Calculated properties

DFT-r2SCAN gives Ag at the Σ5 (210)[001] symmetric tilt grain boundary in fcc Rh (substituting on the most open Rh site, one solute atom per 0.81 nm²) (remark: this method missed its lab check) an energy change on moving the solute from a substitutional site in bulk Rh to the segregation site of -0.81 eV.

DFT-r2SCAN predicts that F at the Rh(111)/TaN(0001) coincidence interface with N-terminated WC-type TaN (Γ = 1/1.00 atoms/nm², 16:13 interface supercell, twisted by 13.9°, TaN lattice strained 1.5% and 1.5%) (remark: not checked against measurements; an idealized interface, with no sites tried inside the TaN) has a lowest segregation energy, referenced to a substitutional site in bulk Rh (negative values favour segregation) of -1.80 eV.

DFT-r2SCAN predicts that interfacial Mo in the Rh(111)/Si3N4(0001) coincidence interface (beta polymorph of Si3N4) (substitution at the most open Rh site, coverage one solute per 1.56 nm², 25 and 3 surface cells matched, relative rotation 30°, Si3N4 strained 2% and 2%) (remark: not checked against measurements; an idealized interface, with no sites tried inside the Si3N4) has an energy change on moving the solute from a substitutional site in bulk Rh to the segregation site of 0.40 eV.

RPBE predicts that Si at the Rh/TiN coincidence phase boundary with (111) planes facing each other and Ti-terminated TiN (Γ = 1/1.00 atoms/nm², 16:13 interface supercell, twisted by 13.9°, TiN lattice strained -0.4% and -0.4%) (remark: not checked against measurements; an idealized interface, with no sites tried inside the TiN) has a lowest segregation energy, referenced to a substitutional site in bulk Rh (negative values favour segregation) of 0.02 eV.

DFT-r2SCAN predicts that Al at the coincidence interface of Rh(111) with Al-terminated α-Al2O3(0001) (solute on an Rh site 3.2 Å from the interface, one per 0.75 nm², 3:1 cell match, 30° rotation, Al2O3 strain -2.2% and -2.2%) (remark: not checked against measurements; an idealized interface, with no sites tried inside the Al2O3; the cell's two interfaces act on each other across the thin layer; the host has moments that may be an artifact) has an energy change on moving the solute from a substitutional site in bulk Rh to the segregation site of -0.38 eV.